First-principles data

compound	space group	theory	result
Sr(OH)Cl·4H$_2$O	P$\bar{1}$	r2SCAN+rVV10	mean atoms-in-molecules (AIM) basin volume for Sr 16.4 Å3; mean atoms-in-molecules (AIM) basin volume for O 16.3 Å3; mean atoms-in-molecules (AIM) basin volume for H 2.1 Å3; mean atoms-in-molecules (AIM) basin volume for Cl 33.7 Å3
Pd5Al	P-62m	r2SCAN	Drude plasma energy ħΩ_p 4.55 eV; √⟨v_F²⟩ 4.03 ×10⁵ m/s; ρ$_{0λ}$ product 11.7 ×10⁻¹⁶ Ω m²; ω$_p$,min 4.34 eV; ħω_p (max) 4.65 eV; resistivity × MFP along the best axis 10.5 ×10⁻¹⁶ Ω m²